Simulation summary

HSE06 hybrid DFT gives tetragonal GeIn₂S [No. 122] a κ_lat (a axis, 300 K, HSE06 BTE) of 7.55 W/(m·K), a HSE06-BTE κ_l ∥ b at 300 K of 7.55 W/(m·K), a c-axis lattice thermal conductivity at 300 K from the Boltzmann transport equation with HSE06 of 7.13 W/(m·K), a thermal-conductivity-weighted median phonon mean free path at 300 K from HSE06 BTE calculations of 116.2 nm, a directionally averaged lattice thermal conductivity κ_L of the isotopically pure crystal at 300 K from the HSE06 phonon BTE of 7.49 W/(m·K) and a four-phonon scattering fraction for heat-carrying phonons at 300 K (BTE, HSE06) of 18.1 %.

r2SCAN meta-GGA predicts that Ba2Y2Zn8O13 [Cm] has a D_calc of 5.53 g cm⁻³, a formation energy ΔE_cp relative to the most competing phases of 45 meV atom⁻¹ and a cohesive energy E_c of 4.68 eV per atom.

Boltzmann transport at a constant relaxation time (r²SCAN's bands fitted to HSE06's, with spin-orbit coupling) gives alpha-As2Te3 [C2/m] (temperature: 600, bands: hse06, doping: 19) a thermopower at 600 K for 10¹⁹ cm⁻³ hole doping within the constant scattering time approximation of 369 μV/K, a conductivity effective mass m*_c for 10¹⁹ cm⁻³ p-type doping at 600 K of 0.38 m₀, a hole Fermi-surface complexity factor (carrier density 10¹⁹ cm⁻³, T = 600 K) of 3.5, a maximum p-type power factor at 600 K (τ = 10 fs) of 27.0 μW/(cm K²), a doping-optimized p-type power factor along the most favorable axis at 600 K for a 10 fs scattering time of 45.8 μW/(cm K²) and a peak σS² along the most favourable axis relative to σS² along the least favourable axis at equal p-type doping (600 K) of 3.0.

Meep, on r²SCAN+rVV10 gives tetragonal Ba₁₀Bi₄O₃ [No. 139] a wire-grid extinction ratio (ER) at λ = 365 nm of 21.5 dB and a wire-grid transmission for the passed polarisation at 365 nm of 66 %.

r2SCAN meta-GGA gives orthorhombic CuInSSe [No. 24] (temperature: 300) a c-axis lattice thermal conductivity at 300 K from the Boltzmann transport equation with r2SCAN of 6.16 W/(m·K).

r²SCAN+U with the gap of HSE06, with independent particles gives Ti6VO12 [P1] a film k at 248 nm of 0.56 and a n (film, λ = 248 nm) of 2.88.

r²SCAN+rVV10 predicts that tetragonal GeLiSc₄Te₄ [No. 87] has a heat of formation of -1.2 eV per atom.

r2SCAN meta-GGA predicts that orthorhombic SbZr [No. 63] has a cell volume per atom of 24 Å3/atom.

r2SCAN meta-GGA gives tetragonal Fe₃Ni₂ [No. 139] a largest local moment of 2.96 Bohr magnetons, a magnetization of 2.02 T, a magnitude of the spin polarisation of the Fermi-level density of states of 60 % and an energetic preference for ferromagnetism over the lowest-lying alternative ordering of 63 meV per magnetic atom. In the lab, Fe0.6Ni0.4 (alloy, Fm-3m) shows an ordered moment of 2.44 μB (polycrystal, for Fe, 298 K, disordered, neutron scattering). In the lab, Fe0.6Ni0.4 (alloy, L1_0, P4/mmm) shows a saturation magnetisation of 1.847 T (film).

r²SCAN+rVV10 gives the (101) surface plane of monoclinic AsCd₂P₃Si₂ [No. 5] a specific surface energy of 0.9 J m-2.

HSE06 hybrid DFT predicts that tetragonal Mg₄SSe₂Te [No. 115] has a theoretical smallest direct band-gap energy E_g,dir of 3.01 eV.

r²SCAN+rVV10 predicts that the (001) surface plane of orthorhombic SiTe₂Y₃ [No. 71] has a specific surface energy of 0.8 J m-2.